DFT results

Formula  Space group  Functional  Formation energy from the elements [eV per atom]
Mg$_{2}$MnO$_{6}$Sn  Ibca, orthorhombic  r2SCAN+U+rVV10  -2.35
NbO$_{5}$Ru  P2$_{1}$/c, monoclinic  r2SCAN+rVV10  -1.95